[r2SCAN+D3(BJ)-ATM] SbOBr3 [C2/m] (remark: doubtful: the average over energy may be far from the value at the Fermi level itself, and can even change the other way): DOS near EF (about ±0.4 eV) = 0.186 states/eV per atom
[DFT-LDA] ZrTiNO [R3m], Ti_Zr (q = 0), 28-atom host supercell: DOS near EF (about ±0.4 eV) = 0.421 states/eV per atom